Simulation summary

## LaMn2Ir3 [P6/mmm, no. 191], Mössbauer hyperfine parameters of 193Ir
DFT-r2SCAN results
quadrupole splitting (Ir): -3.03 mm/s
field gradient Vzz (Ir): -19.3 ×10²¹ V/m²
field gradient's asymmetry (Ir): 0.34